Q: What does hybrid DFT (HSE06) give for NaZnCdInS4 [P1] (P1 order with 60% unlike pairs) (remark: doubtful: this method may have relaxed the cell to another structure than the given one)?
A: The configurational energy (Cm ordering taken as zero) is 11.15 meV atom⁻¹.

Q: What does hybrid DFT (HSE06) give for Li2HgSiSe3Te [Cc] (remark: doubtful: it includes the strain energy of another functional's geometry)?
A: The configurational energy (Cm ordering taken as zero) is -3.571 meV atom⁻¹.

Task: estimate the sX-LDA result for LiCu2TaSeS3 [Ima2] (remark: doubtful: it includes the strain energy of another functional's geometry).
Answer: configurational energy (Cm ordering taken as zero) 1.183 meV atom⁻¹

Q: What does MACE-MPA-0 (machine-learned potential) give for Ta3WB4 [Pm]?
A: The configurational energy (Cm ordering taken as zero) is -0.366 meV atom⁻¹.

Task: estimate the DFT (PBEsol) result for InGaAl2N3P [Ima2].
Answer: configurational energy (Cm ordering taken as zero) 12.51 meV atom⁻¹

Task: estimate the DFT (r2SCAN) result for Cu2HgGeSe3Te [Ama2].
Answer: configurational energy (Cm ordering taken as zero) 6.577 meV atom⁻¹

Q: What does DFT (r2SCAN) give for NbMoWPt2Si6 [P1] (P1 order with 100% unlike pairs)?
A: The configurational energy (Cm ordering taken as zero) is 0.367 meV atom⁻¹.

Task: estimate the hybrid DFT (HSE06) result for ordered WAl0.5In0.5S4 [C2/m] (C2/m order with 100% unlike pairs).
Answer: configurational energy (Cm ordering taken as zero) -2.207 meV atom⁻¹